Q: What does PBEsol give for neutral antisite carbon on the aluminum sublattice in perovskite AlTi3C (supercell of 35 atoms)?
A: The mean outward shift of the defect site's first shell of neighbours is 0.012 Å and the largest shift of a host atom is 0.079 Å.

Task: estimate the PBE result for the neutral boron vacancy in cobalt boride (Co23B6) (Fm-3m) (supercell of 29 atoms).
Answer: mean outward shift of the defect site's first shell of neighbours -0.045 Å and largest shift of a host atom 0.057 Å

Q: What does r2SCAN give for the neutral oxygen vacancy (site 3 of 4) in SnGe3O8 (P2) (supercell of 24 atoms)?
A: The mean outward shift of the defect site's first shell of neighbours is -0.068 Å and the largest shift of a host atom is 0.266 Å.

Task: estimate the PBEsol result for the neutral sulfur vacancy (site 3 of 5) in zinc sulfide (ZnS) (Cm) (supercell of 30 atoms).
Answer: mean outward shift of the defect site's first shell of neighbours -0.265 Å and largest shift of a host atom 0.530 Å

Task: estimate the r2SCAN result for the neutral germanium vacancy in Pt4GeSi (Cmmm) (supercell of 24 atoms).
Answer: mean outward shift of the defect site's first shell of neighbours -0.081 Å and largest shift of a host atom 0.082 Å

Task: estimate the r2SCAN result for a neutral O vacancy (site 1 of 2) in SiO2 (P213) (24-atom cell).
Answer: mean outward shift of the defect site's first shell of neighbours -0.253 Å

Task: estimate the r2SCAN result for a neutral H vacancy in Li2PtH4 (I4/mmm) (28-atom cell).
Answer: mean outward shift of the defect site's first shell of neighbours -0.010 Å and largest shift of a host atom 0.132 Å

Q: What does PBE give for a neutral P-on-In antisite in AlIn3P4 (P-43m) (32-atom cell)?
A: The mean outward shift of the defect site's first shell of neighbours is -0.105 Å and the largest shift of a host atom is 0.107 Å.